Computed values

According to HSE06, In$_3$PAsSb [Pm, monoclinic] (-3.6% uniaxial strain along [100], other dimensions held) has an onset of strong absorption (10 per μm) of 2.054 eV, a reflectance at 589 nm of 35.32 %, a refractive index at 589 nm of 3.855, a refractive index at 193 nm of 1.274 and an extinction coefficient at 193 nm of 2.558.

According to r2SCAN, Pb$_4$O$_2$TeSe [Amm2, orthorhombic] has an onset of strong absorption (10 per μm) of 1.512 eV, a reflectance at 589 nm of 39.11 %, a refractive index at 589 nm of 3.764, an extinction coefficient at 589 nm of 1.425, a refractive index at 193 nm of 1.015 and an extinction coefficient at 193 nm of 1.653.

At the HSE06 level, CZGeS (Cu2ZnGeS4) [Ama2, orthorhombic] (-2% biaxial strain parallel to (001)) (remark: doubtful: the cell may not be fully relaxed) shows an onset of strong absorption (10 per μm) of 2.924 eV, a reflectance at 589 nm of 21.51 %, a refractive index at 589 nm of 2.725, an extinction coefficient at 589 nm of 0.100, a refractive index at 193 nm of 2.574 and an extinction coefficient at 193 nm of 1.281. As measured, unstrained Cu2ZnGeS4 (phase not stated) has a refractive index of 2.65 (at 886 nm, at photon energy 1.4 eV).

According to PBEsol, NaYSSe [R3m] (+1.5% shear strain between [0001] and [1-100]) has an onset of strong absorption (10 per μm) of 2.795 eV, a reflectance at 589 nm of 23.27 %, a refractive index at 589 nm of 2.864, an extinction coefficient at 589 nm of 0.000, a refractive index at 193 nm of 2.300 and an extinction coefficient at 193 nm of 1.994.

According to HSE06, Ruddlesden-Popper Sr2SnO4 [I4/mmm] (at 3 GPa) has an onset of strong absorption (10 per μm) of 6.120 eV, a reflectance at 589 nm of 8.596 %, a refractive index at 589 nm of 1.830, an extinction coefficient at 589 nm of 0.000, a refractive index at 193 nm of 2.208 and an extinction coefficient at 193 nm of 0.209.

At the HSE06 level, Ba3SnF2 [Cmcm] (at 1 GPa) shows an onset of strong absorption (10 per μm) of 1.503 eV, a reflectance at 589 nm of 37.81 %, a refractive index at 589 nm of 3.156, an extinction coefficient at 589 nm of 1.740, a refractive index at 193 nm of 0.753 and an extinction coefficient at 193 nm of 0.999.

According to PBEsol, CaTiP2O8 [C2/m] (+3.6% biaxial strain in the (100) plane) has an onset of strong absorption (10 per μm) of 3.049 eV, a reflectance at 589 nm of 13.34 %, a refractive index at 589 nm of 2.151, an extinction coefficient at 589 nm of 0.000, a refractive index at 193 nm of 1.878 and an extinction coefficient at 193 nm of 0.485.

At the GW (G0W0@r²SCAN) level, PdTeO$_3$ [P2$_1$/m, monoclinic] shows an onset of strong absorption (10 per μm) of 3.020 eV, a reflectance at 589 nm of 18.48 %, a refractive index at 589 nm of 2.508, an extinction coefficient at 589 nm of 0.007, a refractive index at 193 nm of 2.189 and an extinction coefficient at 193 nm of 1.156.

According to PBEsol, SrVSbO6 [P1] has an onset of strong absorption (10 per μm) of 2.479 eV, a reflectance at 589 nm of 20.32 %, a refractive index at 589 nm of 2.633, an extinction coefficient at 589 nm of 0.142 and a refractive index at 193 nm of 1.834.

According to HSE06+D3(BJ), montroydite (HgO) [Pnma, orthorhombic] (-2.4% uniaxial strain along [010], other dimensions held) has an onset of strong absorption (10 per μm) of 3.390 eV, a reflectance at 589 nm of 18.75 %, a refractive index at 589 nm of 2.527, an extinction coefficient at 589 nm of 0.000, a refractive index at 193 nm of 2.196 and an extinction coefficient at 193 nm of 1.326. Measurements on unstrained HgO (montroydite, Pnma) find a refractive index of 2.5 (at 589 nm).

At the LAK level, MgHgGe$_2$P$_4$ [I$\bar{4}$, tetragonal] shows an onset of strong absorption (10 per μm) of 2.456 eV, a reflectance at 589 nm of 33.21 %, a refractive index at 589 nm of 3.715, an extinction coefficient at 589 nm of 0.135, a refractive index at 193 nm of 1.740 and an extinction coefficient at 193 nm of 2.371.

At the PBEsol level, MgZn6S7 [R3m] shows an onset of strong absorption (10 per μm) of 3.544 eV, a reflectance at 589 nm of 21.55 %, a refractive index at 589 nm of 2.733, an extinction coefficient at 589 nm of 0.011, a refractive index at 193 nm of 2.244 and an extinction coefficient at 193 nm of 2.276.

According to r²SCAN+rVV10, W3Se3S2Te [Cm] has an onset of strong absorption (10 per μm) of 1.939 eV, a reflectance at 589 nm of 39.60 %, a refractive index at 589 nm of 4.303, an extinction coefficient at 589 nm of 0.610, a refractive index at 193 nm of 2.159 and an extinction coefficient at 193 nm of 2.327.

According to PBEsol, Ba$_2$ScBiZr$_2$O$_9$ [Cmmm, orthorhombic] has an onset of strong absorption (10 per μm) of 2.728 eV, a reflectance at 589 nm of 22.50 %, a refractive index at 589 nm of 2.805, an extinction coefficient at 589 nm of 0.001, a refractive index at 193 nm of 2.143 and an extinction coefficient at 193 nm of 1.485.

At the r²SCAN+D3(BJ) level, InBiSb2S3Te3 [Cm] (Cm order with 100% unlike pairs) shows an onset of strong absorption (10 per μm) of 1.206 eV, a reflectance at 589 nm of 51.99 %, an extinction coefficient at 589 nm of 2.435, a refractive index at 193 nm of 1.326 and an extinction coefficient at 193 nm of 1.628.

At the TPSS level, 2H-AgAlO$_2$ (+1.2% biaxial strain in the (11-20) plane) shows an onset of strong absorption (10 per μm) of 2.975 eV, a reflectance at 589 nm of 20.95 %, a refractive index at 589 nm of 2.688, an extinction coefficient at 589 nm of 0.000, a refractive index at 193 nm of 0.930 and an extinction coefficient at 193 nm of 0.763.